Computed values

1. indium gallium oxide (amorphous, 1 In per 1 Ga), Ga atom (with a share of the trapped electrons; neighbours O at 1.87, 1.97 and 2.04 Å; nearest metal Ga at 2.54 Å; 3.99 Å from the defect) at an O vacancy holding one H (charge -1; as H on metal; the missing O was bonded to 2 In and 2 Ga; nearest metals Ga at 1.9 Å, In at 2.1 Å, In at 2.2 Å, Ga at 2.3 Å and Ga at 3.6 Å): LAK ΔSCF on r2SCAN geometries (remark: not checked against measurements; a learned potential made the glass; metals trap two of the electrons, and in HSE06 such forms are almost never as stable as charge +1; without the cell's charged background, about 0.2 eV higher per unit of positive charge) ΔBE(Ga 2p) relative to the Ga mean in the defect-free film -0.52 eV
2. Al₂O₃-on-GaN heterostructure with (0001) substrate orientation, Ga atom (bonded to 3 N at 1.88 to 1.89 Å; 2.4 Å from the defect's centre; 1.2 Å into the GaN from the interface at the Ga face (0001) of GaN) at an O vacancy (charge +2; 1.1 Å into the amorphous Al2O3 from the interface at the Ga face (0001) of GaN) in a stack: HSE06 ΔSCF (remark: atoms' shifts narrowly missed their lab check; one small model of the interface; the glass has partly ordered; includes a wider rearrangement of the stack) Ga 2p core-level shift relative to the same atom in the defect-free structure 1.11 eV